Calculated properties

## Pd [Fm-3m], +1.5% biaxial strain in the (001) plane
WC results
resistivity times mean free path, ρλ (in the basal plane): 4.086 10⁻¹⁶ Ω m²
resistivity times mean free path, ρλ (along c): 4.213 10⁻¹⁶ Ω m²
energy relative to the unstrained cell: 2.936 meV/atom
mean in-plane stress, positive in tension: 1.939 GPa

## TaW₂ [I4/mmm]
LDA results
resistivity times mean free path, ρλ (in the basal plane): 8.888 10⁻¹⁶ Ω m²
resistivity times mean free path, ρλ (along c): 10.13 10⁻¹⁶ Ω m²

## VGa₂ [P6/mmm]
GGA-PBEsol results
resistivity times mean free path, ρλ (in the basal plane): 16.45 10⁻¹⁶ Ω m²
resistivity times mean free path, ρλ (along c): 9.106 10⁻¹⁶ Ω m²

## Ta2Re3 [R-3m]
GGA-PBEsol results
resistivity times mean free path, ρλ (in the basal plane): 8.136 10⁻¹⁶ Ω m²
resistivity times mean free path, ρλ (along c): 9.028 10⁻¹⁶ Ω m²
Poisson's ratio (Hill average): 0.293
longitudinal speed of sound in a polycrystal: 5.148 km/s
transverse speed of sound in a polycrystal: 2.787 km/s
elastic Debye temperature: 370.0 K

## TiZrVC₂ [R3m]
GGA-PBEsol results
resistivity times mean free path, ρλ (in the basal plane): 11.19 10⁻¹⁶ Ω m²
resistivity times mean free path, ρλ (along c): 17.34 10⁻¹⁶ Ω m²
Poisson's ratio (Hill average): 0.312
longitudinal speed of sound in a polycrystal: 6.695 km/s
transverse speed of sound in a polycrystal: 3.499 km/s
elastic Debye temperature: 505.8 K

## bcc Ta, -0.5% biaxial strain in the (001) plane
GGA-PBEsol results
resistivity times mean free path, ρλ (in the basal plane): 4.075 10⁻¹⁶ Ω m²
resistivity times mean free path, ρλ (along c): 4.201 10⁻¹⁶ Ω m²
energy relative to the unstrained cell: 0.732 meV/atom
mean in-plane stress, positive in tension: -1.282 GPa

## RhAg [P3m1]
GGA-PBEsol results
resistivity times mean free path, ρλ (in the basal plane): 6.785 10⁻¹⁶ Ω m²
resistivity times mean free path, ρλ (along c): 13.72 10⁻¹⁶ Ω m²

## B2 YZn [Pm-3m], -2% biaxial strain in the (001) plane
r²SCAN results
resistivity times mean free path, ρλ (in the basal plane): 12.35 10⁻¹⁶ Ω m²
resistivity times mean free path, ρλ (along c): 10.30 10⁻¹⁶ Ω m²
energy relative to the unstrained cell: 5.870 meV/atom
mean in-plane stress, positive in tension: -2.049 GPa

## rocksalt TaC [Fm-3m], +1.6% biaxial strain in the (001) plane
LDA results
resistivity times mean free path, ρλ (in the basal plane): 7.022 10⁻¹⁶ Ω m²
resistivity times mean free path, ρλ (along c): 6.963 10⁻¹⁶ Ω m²
energy relative to the unstrained cell: 14.26 meV/atom
mean in-plane stress, positive in tension: 12.93 GPa

## AuCuGe₂ [P-3m1], on the lattice of AuCuSn2
GGA-PBEsol results
resistivity times mean free path, ρλ (in the basal plane): 8.885 10⁻¹⁶ Ω m²
resistivity times mean free path, ρλ (along c): 12.22 10⁻¹⁶ Ω m²

## TiAg [P-3m1]
GGA-PBEsol results
resistivity times mean free path, ρλ (in the basal plane): 15.56 10⁻¹⁶ Ω m²
resistivity times mean free path, ρλ (along c): 15.65 10⁻¹⁶ Ω m²

## AlNbRu₂ [P4/mmm]
r²SCAN results
resistivity times mean free path, ρλ (in the basal plane): 16.66 10⁻¹⁶ Ω m²
resistivity times mean free path, ρλ (along c): 36.55 10⁻¹⁶ Ω m²

## Ti₂WRu₃ [P4/mmm]
GGA-PBEsol results
resistivity times mean free path, ρλ (in the basal plane): 9.298 10⁻¹⁶ Ω m²
resistivity times mean free path, ρλ (along c): 11.32 10⁻¹⁶ Ω m²
Poisson's ratio (Hill average): 0.312
longitudinal speed of sound in a polycrystal: 6.065 km/s
transverse speed of sound in a polycrystal: 3.173 km/s
elastic Debye temperature: 435.9 K

## Au [Fm-3m], +2% biaxial strain in the (001) plane
r²SCAN results
resistivity times mean free path, ρλ (in the basal plane): 8.500 10⁻¹⁶ Ω m²
resistivity times mean free path, ρλ (along c): 8.695 10⁻¹⁶ Ω m²
mean in-plane stress, positive in tension: 0.426 GPa

## hcp Zn [P6₃/mmc], at 5 GPa
BLYP results
resistivity times mean free path, ρλ (in the basal plane): 10.07 10⁻¹⁶ Ω m²
resistivity times mean free path, ρλ (along c): 9.014 10⁻¹⁶ Ω m²

## β-brass (CuZn) [Pm-3m], +2% biaxial strain in the (111) plane, other dimensions held
GGA-PBEsol results
resistivity times mean free path, ρλ (in the basal plane): 7.157 10⁻¹⁶ Ω m²
resistivity times mean free path, ρλ (along c): 7.108 10⁻¹⁶ Ω m²
energy relative to the unstrained cell: 9.171 meV/atom
mean in-plane stress, positive in tension: 5.825 GPa

## AlB2-type LuB2 [P6/mmm]
r²SCAN results
resistivity times mean free path, ρλ (in the basal plane): 10.30 10⁻¹⁶ Ω m²
resistivity times mean free path, ρλ (along c): 12.40 10⁻¹⁶ Ω m²
Poisson's ratio (Hill average): 0.124
longitudinal speed of sound in a polycrystal: 6.601 km/s
transverse speed of sound in a polycrystal: 4.325 km/s
elastic Debye temperature: 632.1 K

## face-centered tetragonal In, +0.5% biaxial strain in the (001) plane
AM05 results
resistivity times mean free path, ρλ (in the basal plane): 6.938 10⁻¹⁶ Ω m²
resistivity times mean free path, ρλ (along c): 7.541 10⁻¹⁶ Ω m²
energy relative to the unstrained cell: 0.070 meV/atom
mean in-plane stress, positive in tension: 0.185 GPa

## hcp Y [P63/mmc]
GGA-PBEsol results
resistivity times mean free path, ρλ (in the basal plane): 13.97 10⁻¹⁶ Ω m²
resistivity times mean free path, ρλ (along c): 6.181 10⁻¹⁶ Ω m²

## AgSn₃ [P-6m2]
GGA-PBEsol results
resistivity times mean free path, ρλ (in the basal plane): 8.671 10⁻¹⁶ Ω m²
resistivity times mean free path, ρλ (along c): 12.21 10⁻¹⁶ Ω m²
Poisson's ratio (Hill average): 0.429
longitudinal speed of sound in a polycrystal: 3.019 km/s
transverse speed of sound in a polycrystal: 1.067 km/s
elastic Debye temperature: 125.4 K

## B2 TiRu [Pm-3m], +0.5% biaxial strain in the (001) plane
GGA-PBEsol results
resistivity times mean free path, ρλ (in the basal plane): 14.69 10⁻¹⁶ Ω m²
resistivity times mean free path, ρλ (along c): 14.89 10⁻¹⁶ Ω m²
energy relative to the unstrained cell: 1.076 meV/atom
mean in-plane stress, positive in tension: 2.391 GPa

## Ta₂RuAl [I4/mmm]
GGA-PBEsol results
resistivity times mean free path, ρλ (in the basal plane): 6.900 10⁻¹⁶ Ω m²
resistivity times mean free path, ρλ (along c): 8.872 10⁻¹⁶ Ω m²

## NiCuAl [P3m1]
GGA-PBE results
resistivity times mean free path, ρλ (in the basal plane): 9.307 10⁻¹⁶ Ω m²
resistivity times mean free path, ρλ (along c): 8.461 10⁻¹⁶ Ω m²

## bcc Li, +1.6% biaxial strain in the (001) plane, other dimensions held
LDA results
resistivity times mean free path, ρλ (in the basal plane): 9.155 10⁻¹⁶ Ω m²
resistivity times mean free path, ρλ (along c): 9.149 10⁻¹⁶ Ω m²
energy relative to the unstrained cell: 0.913 meV/atom
mean in-plane stress, positive in tension: 0.451 GPa